[r²SCAN] C3SV4 in P63/mmc: average Bader volume per V atom = 7.9 Å^3, average Bader volume per C atom = 10.8 Å^3, average Bader volume per S atom = 16.5 Å^3
[r²SCAN] BaAu5In2 in Pnma: average Bader volume per Ba atom = 26.5 Å^3, average Bader volume per Au atom = 24.1 Å^3, average Bader volume per In atom = 18.1 Å^3
[r²SCAN] AsGaNi14 in P4/mmm: average Bader volume per Ni atom = 10.6 Å^3, average Bader volume per Ga atom = 11.0 Å^3, average Bader volume per As atom = 13.9 Å^3
[r²SCAN] As4MnNi3Y2 in P-4m2: average Bader volume per Y atom = 15.3 Å^3, average Bader volume per Mn atom = 12.8 Å^3, average Bader volume per Ni atom = 13.6 Å^3, average Bader volume per As atom = 20.2 Å^3